r2SCAN+rVV10 on rev-vdW-DF2 geometries run on bare Rh(111) substrate, ordered monolayer of the amine C10H6F17N (R-NH2 → RNH2*, R = 1H,1H,2H,2H-perfluorodecyl), 3.22 molecules/nm², 2 per cell (remark: not checked against measurements) finished: average reaction energy per adsorbate (uncoated surface and gas as reference, negative = favourable) = -2.17 eV, work function of the bare surface = 5.24 eV
BEEF-vdW on rev-vdW-DF2 geometries run on bare Al(111) substrate, ordered monolayer of the phosphonic acid C2H7O3P (R-PO(OH)2 → RPO3H* + ½ H2, R = ethyl), 3.63 molecules/nm², 1 per cell (remark: not checked against measurements; a thicker slab binds a little more weakly) finished: average reaction energy per adsorbate (uncoated surface and gas as reference, negative = favourable) = -2.36 eV
BEEF-vdW on rev-vdW-DF2 geometries run on pristine AlN(10-10), ordered monolayer of the amine C6H7N (R-NH2 → RNH2*, R = phenyl), 2.59 molecules/nm², 2 per cell (remark: not checked against measurements; protons moved, so the layer isn't quite the equation's product) finished: average reaction energy per adsorbate (uncoated surface and gas as reference, negative = favourable) = -2.68 eV
optB88-vdW on rev-vdW-DF2 geometries run on bare Ti(0001), ordered monolayer of the carboxylic acid C13H26O2 (R-COOH → RCOO* + ½ H2, R = dodecyl), 5.39 molecules per nm², 2 per cell (remark: not checked against measurements; r2SCAN+rVV10's magnetism here may be an artefact; a carboxylate has bent over, and binds through its carbon too; without spin, though the layer may be magnetic) finished: average reaction energy per adsorbate (uncoated surface and gas as reference, negative = favourable) = -6.00 eV
rev-vdW-DF2 run on uncoated beta-Ga2O3(010), ordered monolayer of the amine C12H27N (R-NH2 → RNH2*, R = dodecyl), 1.46 molecules/nm², 1 per cell (remark: not checked against measurements; the uncoated surface has a lower, rebuilt form) finished: average reaction energy per adsorbate (uncoated surface and gas as reference, negative = favourable) = -2.90 eV, ΔE_rxn per unit area (vs uncoated surface + gas, negative if exothermic) = -4.2 eV/nm²
r2SCAN+rVV10 on rev-vdW-DF2 geometries run on pristine RuAl(110), ordered monolayer of the amine C6H7N (R-NH2 → RNH2*, R = phenyl), 3.99 molecules/nm², 2 per cell (remark: not checked against measurements; r2SCAN+rVV10's magnetism here may be an artefact) finished: average reaction energy per adsorbate (uncoated surface and gas as reference, negative = favourable) = -1.30 eV, work function of the bare surface = 4.82 eV
optB88-vdW on rev-vdW-DF2 geometries run on bare Nb(110) substrate, ordered monolayer of the thiol C18H38S (R-SH → RS* + ½ H2, R = octadecyl), 5.21 molecules/nm², 2 per cell (remark: not checked against measurements) finished: average reaction energy per adsorbate (uncoated surface and gas as reference, negative = favourable) = -4.60 eV
rev-vdW-DF2 run on bare Ta(110) substrate, ordered monolayer of the amine C8H19N (R-NH2 → RNH2*, R = octyl), 3.72 molecules/nm², 2 per cell (remark: not checked against measurements) finished: average reaction energy per adsorbate (uncoated surface and gas as reference, negative = favourable) = -1.63 eV, ΔE_rxn per unit area (vs uncoated surface + gas, negative if exothermic) = -6.1 eV/nm², work function of the bare surface = 4.99 eV
optB88-vdW on rev-vdW-DF2 geometries run on (110) face of Si with one Si–H bond per top-layer atom, ordered monolayer of the alkene C8H8 (Si-H* + R-CH=CH2 → Si-CH2CH2R*, R = phenyl), 4.79 molecules/nm², 2 per cell (remark: not checked against measurements) finished: average reaction energy per adsorbate (uncoated surface and gas as reference, negative = favourable) = -1.73 eV
optB88-vdW on rev-vdW-DF2 geometries run on pristine NiAl(110), ordered monolayer of the carboxylic acid C13H23F3O2 (R-COOH → RCOO* + ½ H2, R = 12,12,12-trifluorododecyl), 3.46 molecules/nm², 2 per cell (remark: not checked against measurements) finished: average reaction energy per adsorbate (uncoated surface and gas as reference, negative = favourable) = -3.02 eV
optB88-vdW on rev-vdW-DF2 geometries run on bare GaN(10-10), ordered monolayer of the carboxylic acid C13H26O2 (R-COOH → RCOO* + H*, R = dodecyl, H* on a surface anion), 3.04 molecules per nm², 1 per cell (remark: not checked against measurements) finished: average reaction energy per adsorbate (uncoated surface and gas as reference, negative = favourable) = -4.82 eV
r2SCAN+rVV10 on rev-vdW-DF2 geometries run on bare Ru(0001) substrate, ordered monolayer of the amine C10H6F17N (R-NH2 → RNH2*, R = 1H,1H,2H,2H-perfluorodecyl), 2.65 molecules/nm², 1 per cell (remark: not checked against measurements) finished: average reaction energy per adsorbate (uncoated surface and gas as reference, negative = favourable) = -2.21 eV, work function of the bare surface = 5.18 eV